DFT results

- cubic Pt in Fm-3m, [110] tensile deformation with full transverse and shear relaxation: r2SCAN meta-GGA (remark: a lower, probably false magnetic state was set aside) transverse strain perpendicular to the loading direction and to [001] at 5% tensile strain -1.1 %
- zinc-blende GeSi in F-43m, Mg on Ge's site, in the growth that favours it most, with chemical potentials relative to the elements of -0.53 eV for Mg and 0 eV for Ge: r²SCAN with HSE06 band edges (remark: not checked against measurements) defect formation energy ΔHD,q (q = 0, EF = EV) 3.08 eV, defect formation energy ΔHD,q (q = -1, EF = EV) 3.50 eV, defect formation energy ΔHD,q (q = -2, EF = EV) 4.26 eV, defect formation energy at mid-gap 2.95 eV
- N on O's site in amorphous In-Ga-Zn oxide (In:Ga:Zn = 2:1:3): DD-PBE0 (remark: a learned potential made the glass; not checked against measurements, and a related check on crystals missed; a single hole may be bound too weakly) standard deviation over sites of the effective correlation energy U 0.33 eV
- one Zn atom on free-standing monolayer h-BN with a single B vacancy, at the transition state for passing through: r²SCAN+rVV10 out-of-plane distance from the center plane of the sheet 0.00 Å, QB(Zn) 1.20 e, Hirshfeld atomic spin moment, Zn 0.19 Bohr magnetons, net spin magnetization 1 Bohr magnetons, minimum Zn–N distance 1.77 Å, E_def of the sheet 0.63 eV
- amorphous In-Ga-Zn oxide (In:Ga:Zn = 5:1:3), Zn atom (bonded to 4 O and 1 H; to 4 O without the defect; 1.99 Å from the defect) at an O vacancy holding two H (charge 0; as two H on metals; the missing O was bonded to 2 In and 1 Zn; nearest metals In at 2.1 Å, In at 2.1 Å, Zn at 2.2 Å, In at 3.2 Å and Zn at 3.2 Å): r2SCAN meta-GGA (remark: not checked against measurements; a learned potential made the glass; with the core hole its sign may differ) initial-state Zn 1s core-level binding energy shift relative to the Zn average in the defect-free film 0.14 eV, initial-state zinc 1s core-electron binding energy minus that of the same atom without the defect 0.04 eV
- surface reaction BHN(C(CH3)(NCH3))(CH3)(ads) → BN(C(CH3)(NCH3))(CH3)(ads) + H(ads) on Ru(10-15): harmonic transition-state theory on r²SCAN+rVV10//rev-vdW-DF2 (remark: the same calculation in rev-vdW-DF2 missed its lab check on barriers; a bond is so stretched that an adsorbate may be little more than its pieces) log10(kf/s⁻¹) at 200 °C 12.4, log10(kf/s⁻¹) at 300 °C 12.3, log10(kf/s⁻¹) at 400 °C 12.3
- gas-phase ligand exchange Ir(MeCp)(chd) + AlCl3 → Ir(chd)Cl + Al(MeCp)Cl2, chd: 1,3-cyclohexadiene: ωB97M-V//ωB97X-D3(BJ) (remark: not checked against measurements) enthalpy change of the reaction at 298 K 157.3 kJ mol⁻¹, molar Gibbs energy change on reaction at 100 °C and a pressure of 1 bar 145.8 kJ mol⁻¹, molar Gibbs energy change on reaction at 200 °C and a pressure of 1 bar 143.1 kJ mol⁻¹, molar Gibbs energy change on reaction at 300 °C and a pressure of 1 bar 140.4 kJ mol⁻¹, molar Gibbs energy change on reaction at 400 °C and a pressure of 1 bar 137.8 kJ mol⁻¹
- dissociation of adsorbed SiICH3 into SiCH3* and I* on Si-terminated t-MoSi2(112) (tetragonal): rev-vdW-DF2 (remark: the saddle is mainly another motion than the bond's breaking) stretched Si-I bond length in the TS geometry (bond breaking) 2.62 Å, abs(ν_imag) at the TS, rigid slab 13 cm⁻¹, transition-state net Bader charge of the adsorbate -0.10 e, zero-point energy correction to the forward activation energy -0.01 eV
- gaseous BH(CF3), name: hydrido(trifluoromethyl)boron: ωB97M-V//ωB97X-D3(BJ) (remark: not checked against measurements) ionization energy (adiabatic) 8.76 eV
- MoSi2-type Ti2Pd in I4/mmm, r2SCAN structure: LAK + Boltzmann transport with a constant mean free path (remark: the same calculation in r2SCAN missed its lab check) low-field Hall coefficient R0 for H ∥ a at T = 295 K 0.700 ×10⁻¹⁰ m³/C, normal Hall coefficient at 295 K in a weak magnetic field parallel to c (negative for n-type conduction) -0.245 ×10⁻¹⁰ m³/C, ordinary ⟨RH⟩ (295 K, B → 0, orientation average) 0.385 ×10⁻¹⁰ m³/C
- reaction WF(NH2)(g) + e⁻ → W(NH2)⁺(g) + F(g) + 2e⁻: B2GP-PLYP-D3(BJ)//ωB97X-D3(BJ) (remark: not checked against measurements; a ground state's spin is unsure) Eth (thermochemical, 0 K) 12.96 eV
- gaseous MgCl(NHtBu), name: (tert-butylamido)chloromagnesium: ωB97M-V//ωB97X-D3(BJ) (remark: not checked against measurements) IP_vert 8.11 eV, ionization energy (adiabatic) 7.85 eV, adiabatic electron affinity EA_ad 0.54 eV, vertical electron detachment energy of the anion 1.22 eV